First-principles data

At the r2SCAN+rVV10 level, the removal of one surface atom as SiH2Cl(g) on 4H-SiC(0001), with one H on each top Si atom, after adsorbing 3.1 HCl per nm² (periodic surface cell, 0.98 nm² in area) (remark: not checked against measurements; a rebuilt layer, which a real surface needn't reach; an upper bound; on the hexagonally stacked one of this polytype's two terraces) shows a ΔE_removal at the most favorable site found, with any ligands drawn from the surface of 2.91 eV.

According to r²SCAN, an In atom (neighbours O at 2.02, 2.06 and 2.06 Å; H at 1.79 Å; nearest metal Ga at 3.16 Å; 1.79 Å from the defect) at an O vacancy holding two H (charge 0; as two H on metals; the missing O was bonded to 1 In, 1 Ga and 2 Zn; nearest metals In at 1.9 Å, Zn at 2.4 Å, Zn at 2.4 Å, Ga at 2.7 Å and Zn at 3.4 Å) in amorphous In-Ga-Zn-O (In:Ga:Zn = 1:1:2) (remark: not checked against measurements; a learned potential made the glass; includes a lasting rearrangement of the glass; with the core hole its sign may differ) has an initial-state In 1s core-level shift (CLS) from the mean In binding energy in the defect-free film of 0.75 eV and a change in the atom's initial-state In 1s binding energy on introducing the defect of 0.28 eV.

At the r²SCAN level, the polar Pca2₁ phase of Hf0.5Zr0.5O2 with 6.25 cat.% Sc and compensating vacancies on 1.56% of O sites ((001) epitaxial film, +3% biaxial strain, alloy modeled by one Hf15Zr15Sc2O63 SQS, polarization reversal of 32 formula units along the lowest path found without constraints) (remark: not checked against measurements; the path passes a structure below both polar states; its saddle is one of uniform reversal) shows a barrier height for polarization switching of 1.6 meV per formula unit.

According to scalar-relativistic CCSD(T), an isolated pair of neutral Mg and Ba atoms (lowest electronic state found, relative to the separate atoms) (remark: not checked against measurements) has a pair potential V(r) at r = 0.2 Å of 11542.8 eV, a pair potential V(r) at r = 0.25 Å of 7130.8 eV, a pair potential V(r) at r = 0.3 Å of 4751.3 eV, a pair potential V(r) at r = 0.35 Å of 3282.8 eV, a pair potential V(r) at r = 0.4 Å of 2312.5 eV and a pair potential V(r) at r = 0.5 Å of 1249.5 eV.

According to HISS, K on the Ga site in wurtzite GaN (net spin moment: 1 μB for charge -1, 0 μB for charge -2) (remark: such values missed their lab check) has a vertical emission energy for radiative electron capture at charge state -1 of 1.26 eV, an optical ionization energy (vertical) for electron detrapping from charge -2 of 2.79 eV, a vertical transition energy for radiative hole capture, initial charge state -2 of 1.27 eV and an E_abs for hole photoemission to the valence band from q = -1 (vertical) of 2.80 eV.

According to transition-state theory on optB88-vdW//r2SCAN+rVV10, the reaction Ru(EtCp)2 → Ru(EtCp)* + EtCp* (Ru(EtCp)2 = bis(ethylcyclopentadienyl)ruthenium) at a full inhibitor layer of 3-hexyne (bound by hexyne → C6H9* + ½ H2; 3.4 per nm²) on clean (110) facet of W (surface cell area 1.48 nm², p = 10 Pa) (remark: not checked against measurements; from a constrained structure, not a true saddle; its electronic state is in doubt; the final products' energy is unknown; with estimated vibrations) has a common logarithm of the net per-site reaction rate in s⁻¹ at 150 °C, competition from other reactions ignored of -95.9, a common logarithm of the net per-site reaction rate in s⁻¹ at 250 °C, competition from other reactions ignored of -77.9 and a common logarithm of the net per-site reaction rate in s⁻¹ at 350 °C, competition from other reactions ignored of -65.7.

According to transition-state theory on r2SCAN+rVV10, butanoic acid adsorbed on methylated amorphous SiO2 as a model for SiOCH, with 2.8 Si–CH3 nm⁻² and 1.4 OH nm⁻² (1.45 nm² of surface per supercell) (remark: not checked against measurements; one patch of a glass that a learned potential made; the slab may have a lower form) has an activation energy of non-dissociative desorption at 250 °C (Arrhenius) of 0.86 eV, a base-10 logarithm of the Arrhenius A factor for non-dissociative desorption in s⁻¹ at 250 °C of 17.9, a log10(k_des/s⁻¹) for molecular desorption at 150 °C of 7.7, a log10(k_des/s⁻¹) for molecular desorption at 250 °C of 9.6, a log10(k_des/s⁻¹) for molecular desorption at 350 °C of 11.0 and a log10(k_des/s⁻¹) for molecular desorption at 450 °C of 11.9.

According to CCSD(T)//ωB97X-D3(BJ), the gas-phase reaction SiCl(CH3)3 + Si(OH)(OSiH3)3 → Si(OH)(CH3)3 + SiCl(OSiH3)3 (second reactant: a molecular model of a lone silanol; surface modeled: silica) (remark: not checked against measurements) has an enthalpy of reaction at 298 K of 23.4 kJ/mol.

At the rev-vdW-DF2 level, RhF6 on the (111) surface of rhodium shows a minimum bond length from adsorbed-species fluorine to surface rhodium of 2.06 Å and a maximum Rh-F bond length within the adsorbate of 2.02 Å.

According to r2SCAN+rVV10//rev-vdW-DF2, SiHOH on the (321) surface of molybdenum (remark: the same calculation in rev-vdW-DF2 missed its lab check; some starts fell apart, so it may be short-lived) has a formation energy referenced to gas-phase H2O, SiH4 and H2 of -3.19 eV.

According to harmonic transition-state theory on rev-vdW-DF2, the surface dissociation step CH2* + * → CH* + H* on Al/Ni-terminated NiAl(110) (remark: this method missed its lab check on barriers) has a log10 kf(200 °C) in s⁻¹ of 10.6, a log10 kf(300 °C) in s⁻¹ of 11.1, a log10 kf(400 °C) in s⁻¹ of 11.4 and a log10 of the reverse rate constant in s⁻¹ at 300 °C, per site at unit coverages of 7.7.

At the RPBE//r2SCAN+rVV10 level, 3-hexyne adsorbed on clean TiN(100) (1.16 nm² of surface per supercell) (remark: not checked against measurements) shows a non-dissociative adsorption energy (negative if bound) of 0.33 eV.

At the r²SCAN level, wurtzite AlN with Sc on 29.2% of the cation sites (stress-free, one quasi-random Al34Sc14N48 cell, lowest unconstrained path found for polarization reversal in 48 formula units) (remark: not checked against measurements) shows a barrier height for polarization switching of 67.8 meV per formula unit.

At the ωB97M-V//ωB97X-D3(BJ) level, the gas-phase dissociative electron attachment e⁻ + Se(CF3)Cl → Se(CF3)⁻ + Cl (remark: not checked against measurements) shows a 0 K thermochemical threshold energy of -0.32 eV.

At the HSE06 level, an interstitial N atom in InGaZnO4 (space group P2/m) (Ga and Zn ordered in rows, charge +1, spin 1, about Cs symmetry, nucleus: O with 2 Ga at 1.87 to 2.06 Å and 2 Zn at 1.98 to 1.99 Å, 3.57 Å from the atom with the most spin) (remark: this charge is never the stable one) shows an atomic p spin population ρp (PAW sphere) of 0.013 electrons.

According to LAK + Landauer transport, the fcc Ir(111)/B (6.9 atoms/nm²)/fcc Ir(111) interface (stack order from bottom to top, close-packed directions parallel, twin-related electrodes) (remark: the same calculation in r2SCAN missed its lab check on sharp joins of pure metals; an idealized interface) has a specific resistance of 0.843 fΩ m², an average probability of electron reflection of 61.1 % and a Landauer conductance divided by cross-sectional area of 0.7244 ×10¹⁵ S/m².

At the r2SCAN-D4//ωB97X-D3(BJ) level, dissociative ionization of gaseous NiCl2(PH3) by electron impact to give NiCl2 + PH3⁺ + 2 e⁻ (remark: not checked against measurements) shows a 0 K thermochemical threshold energy of 10.56 eV.

At the RPBE//rev-vdW-DF2 level, CH2CCH adsorbed on RhSi(011) (MnP type, b < a < c setting) with Si termination (remark: the same calculation in rev-vdW-DF2 missed its lab check) shows an energy of formation from CH4(g) and H2(g) of 4.59 eV.

According to r2SCAN on r2SCAN+rVV10 geometries, a freestanding (001) film of orthorhombic TiO2 (brookite, space group Pbca) with a thickness of 6 cation layers (Miller indices referred to a 9.2 × 5.4 × 5.1 Å cell, 2 NH3 adsorbed per 50 Å² surface cell on each side) (remark: not checked against measurements; these methods wrongly put other TiO2 phases below rutile) has a 0 K formation energy E_f relative to bulk rutile (P42/mnm) and NH3(g) of 98.0 meV per cation and an E_rel of the parent bulk (ref. bulk rutile, P42/mnm) of -28.7 meV per cation.

At the LDA level, wurtzite GaN doped with 16.7% Sc on the cation sites, with the dopants aligned in continuous columns along the c axis (Ga40Sc8N48 periodic cell, no epitaxial constraint, relaxed lattice, free of domain walls) (remark: not checked against measurements) shows a piezoelectric modulus e33 of 1.25 C/m2, a piezoelectric modulus e31 of -0.51 C/m2, a piezoelectric modulus e15 of -0.31 C/m2 and an effective e31 of a clamped film of -0.96 C/m2.

According to optB88-vdW//rev-vdW-DF2, the surface dissociation step AlClI3* + * → AlI3* + Cl* on Al/Rh-terminated RhAl(110) (remark: the same calculation in rev-vdW-DF2 missed its lab check; only an estimate, as no saddle converged; further bonds break past the saddle) has a reaction barrier measured from the adsorbed reactant of 0.62 eV.

According to harmonic transition-state theory on optB88-vdW//rev-vdW-DF2, the SiH3SiH2* → SiH3* + SiH2* step on the Ni-terminated (100) facet of δ-Ni2Si, indexed with b < a < c (remark: the same calculation in rev-vdW-DF2 missed its lab check on barriers; the barrier may be too low, as DFT didn't follow the whole path) has a log10 of the reverse rate constant in s⁻¹ at 300 °C, per site at unit coverages of 7.7.

According to HSE06 on r2SCAN geometries, an O atom (bonded to 1 In and 3 Zn; 2.99 Å from the defect) at an O vacancy holding one H (charge -1; as H on metal; the missing O was bonded to 4 In; nearest metals In at 1.9 Å, In at 2.2 Å, In at 2.3 Å, In at 2.7 Å and Zn at 2.9 Å) in non-crystalline In-Zn oxide of metal composition In:Zn = 1:2 (remark: such values missed their lab check; a learned potential made the glass; it may ionize in a larger cell; metals trap two of the electrons, and in HSE06 such forms are almost never as stable as charge +1) has a ¹⁷O quadrupole coupling C_Q (eQV_zz/h) of -3.21 MHz.

According to PBEsol + Landauer transport, interstitial C at the asymmetric 53° grain boundary (12 -10 -2 3)/(-4 -6 10 13) in hcp Ru (number 37 of 123 candidate sites, most stable first, ranked by a machine-learned force field, solute areal density 0.77 nm⁻²) (remark: the same calculation in r2SCAN missed its lab check on pure metals' clean boundaries) has an excess specific resistance relative to the clean boundary of -0.015 fΩ m², a specific resistance of 0.772 fΩ m², a mean R for electrons entering the boundary from the (12 -10 -2 3) grain of 51.3 %, a mean R for electrons entering the boundary from the (-4 -6 10 13) grain of 58.6 % and a Landauer conductance divided by cross-sectional area of 0.7112 ×10¹⁵ S/m².